First-principles data

We ran transition-state theory on optB88-vdW//r2SCAN+rVV10 on the reaction O-[C8H11O2Si]* + MoO2Cl2 → O-MoOCl2(O[C8H11O2Si])* at a full inhibitor layer of trimethoxy(phenyl)silane (bound by SiPh(OMe)3 + H* → SiC8H11O2* + CH4O; 2.1 per nm²) on amorphous SiO$_{2}$ surface bearing 4.1 OH groups per nm² (surface cell area 1.45 nm², p = 10 Pa) (remark: not checked against measurements; one patch of a glass that a learned potential made; the product can fall back, so it assumes a further step that takes 1 s; the slab has a lower form; with estimated vibrations) and found that its log10 of the net rate per site in s⁻¹, ignoring competing reactions (250 °C) is -7.2, its log10 of the net rate per site in s⁻¹, ignoring competing reactions (400 °C) is -8.0 and its log10 of the net rate per site in s⁻¹, ignoring competing reactions (550 °C) is -9.1.